Calculated properties

We ran r²SCAN+D3(BJ) on Sn$_3$SSe$_5$ (#156) and found that its lowest optical phonon frequency at Γ (imaginary shown as negative) is 19.03 cm⁻¹.
When cubic AlPt$_3$ (+0.8% biaxial strain parallel to (110)) is calculated with DFT-LDA, the lowest optical phonon frequency at Γ (imaginary shown as negative) is 100.9 cm⁻¹.
We ran r2SCAN meta-GGA on WPtCaO$_6$ (#149) and found that its lowest optical phonon frequency at Γ (imaginary shown as negative) is 103.4 cm⁻¹.
We ran DFT (PBEsol) on LuFCl$_2$ (#15) (at 8 GPa) and found that its lowest optical phonon frequency at Γ (imaginary shown as negative) is 93.73 cm⁻¹, its relative permittivity ε$_r$ (electronic contribution, averaged over directions) is 3.857 and its mean long-wavelength refractive index is 1.964.
We ran r2SCAN meta-GGA on Y2RuPtZn (Imm2) and found that its lowest optical phonon frequency at Γ (imaginary shown as negative) is 104.0 cm⁻¹.
We ran PET-MAD-S 1.6 (machine-learned potential) on K$_5$H$_3$F$_2$ (#12) and found that its lowest optical phonon frequency at Γ (imaginary shown as negative) is 85.37 cm⁻¹.
We ran rev-vdW-DF2 on h-BN (#194) (+1% axial strain along [11$\bar{2}$0] at fixed cross-section) and found that its lowest optical phonon frequency at Γ (imaginary shown as negative) is 49.34 cm⁻¹.
We ran r2SCAN meta-GGA on Si$_4$C$_3$Ge (#25) (at 3 GPa) and found that its lowest optical phonon frequency at Γ (imaginary shown as negative) is 150.0 cm⁻¹.